| crystal | symmetry | case | theory | result |
|---|---|---|---|---|
| Sn4Ge2Se3Te3 | No. 6 | Bi_Te defect (site 1 of 3), 1 out of 6 | r²SCAN | substitution energy 0.90 eV |
| ordered Ga0.25Al0.75As | No. 160 | (11-20) surface, film thickness 10.0 Å | LDA | electron affinity 4.72 eV |